Calculations on an O atom (bonded to 1 In, 2 Ga and 1 Zn; 2.49 Å from the defect) at an O vacancy holding one H (charge -1; as H on metal; the missing O was bonded to 3 Ga; nearest metals Ga at 1.9 Å, Ga at 2.4 Å, Ga at 2.5 Å, Ga at 2.7 Å and Zn at 3.4 Å) in a-InGaZnO₄ cooled at a rate of 3 × 10¹² K/s with DFT-r2SCAN (remark: not checked against measurements; a learned potential made the glass; it may ionize in a larger cell; metals trap two of the electrons, and in HSE06 such forms are almost never as stable as charge +1; without the cell's charged background, about 0.2 eV higher per unit of positive charge; with the core hole its sign may differ) yield an initial-state O 1s binding-energy shift (relative to its element's mean in the defect-free film) of 0.28 eV and an initial-state O 1s binding-energy shift (relative to the same atom without the defect) of 0.36 eV.